## ZrSSe (C2/m), +1.5% uniaxial strain along [010]
PBE+D3(BJ) results
ΔE vs. the undeformed cell: 1.836 meV per atom
uniaxial normal stress (compression negative): 1.674 GPa

## orthorhombic barium titanate, -2.4% (001) biaxial strain
rigid-ion Morse (force field) results
remark: doubtful
ΔE vs. the undeformed cell: 16.89 meV per atom
average in-plane stress (σxx + σyy)/2 (tensile > 0): -9.133 GPa

## tetragonal germanium dioxide, (001)-plane biaxial strain: +1.5%, cell clamped out of plane
PBEsol+D3(BJ) results
ΔE vs. the undeformed cell: 5.945 meV per atom
average in-plane stress (σxx + σyy)/2 (tensile > 0): 6.929 GPa

## Ga3NAs2 (P3m1), under uniaxial strain of -1% in the [0001] direction
MACE-MPA-0 (machine-learned potential) results
ΔE vs. the undeformed cell: 0.723 meV per atom
uniaxial normal stress (compression negative): -1.191 GPa

## ordered Si0.5Ge0.5 (Pmma), [001] axis strained by -2.4%, remaining dimensions unchanged
PBE results
ΔE vs. the undeformed cell: 5.210 meV per atom
uniaxial normal stress (compression negative): -3.155 GPa

## wurtzite beryllium telluride, -3.6% (0001) biaxial strain
PBE results
ΔE vs. the undeformed cell: 28.19 meV per atom
average in-plane stress (σxx + σyy)/2 (tensile > 0): -5.851 GPa

## SnLiSr (P63/mmc), +1.5% (0001) biaxial strain
LDA results
ΔE vs. the undeformed cell: 3.316 meV per atom
average in-plane stress (σxx + σyy)/2 (tensile > 0): 1.373 GPa

## rock-salt zinc oxide, +4.5% (001) biaxial strain
LDA results
ΔE vs. the undeformed cell: 30.43 meV per atom
average in-plane stress (σxx + σyy)/2 (tensile > 0): 10.36 GPa

## ordered WS0.75Se1.25 (Cm), [010] axis strained by +3%, remaining dimensions unchanged
GFN1-xTB (tight binding) results
ΔE vs. the undeformed cell: 8.890 meV per atom
uniaxial normal stress (compression negative): 5.027 GPa

## lithium niobate-type zinc metagermanate, (10-10)-plane biaxial strain: +2%, cell clamped out of plane
PET-OMat-S+D3(BJ) (machine-learned potential) results
ΔE vs. the undeformed cell: 9.884 meV per atom
average in-plane stress (σxx + σyy)/2 (tensile > 0): 7.772 GPa

## CdHg2Te3 (Imm2), -1.2% biaxial strain in the (001) plane
Stillinger-Weber (force field) results
ΔE vs. the undeformed cell: 1.627 meV per atom
average in-plane stress (σxx + σyy)/2 (tensile > 0): -0.652 GPa

## ZrGeTe4 (Cmc21), applied [100]–[001] shear of +0.75%
PBE+D3(BJ) results
ΔE vs. the undeformed cell: 0.094 meV per atom
shear stress: 0.155 GPa

## SrCa2P2O8 (R-3m), under uniaxial strain of +2.4% in the [0001] direction
r2SCAN+rVV10 results
ΔE vs. the undeformed cell: 3.944 meV per atom
uniaxial normal stress (compression negative): 4.501 GPa

## ordered Sn0.2Si0.3Ge0.5 (R3m), applied [010]–[001] shear of +6.75%
GFN1-xTB (tight binding) results
ΔE vs. the undeformed cell: 9.679 meV per atom
shear stress: 1.805 GPa

## In2KCP (P4mm), -0.75% (110) biaxial strain
r²SCAN results
ΔE vs. the undeformed cell: 0.890 meV per atom
average in-plane stress (σxx + σyy)/2 (tensile > 0): -0.649 GPa

## AlGa5As6 (P3m1), -1.2% (0001) biaxial strain
PET-OMAD-S (machine-learned potential) results
ΔE vs. the undeformed cell: 3.048 meV per atom
average in-plane stress (σxx + σyy)/2 (tensile > 0): -1.823 GPa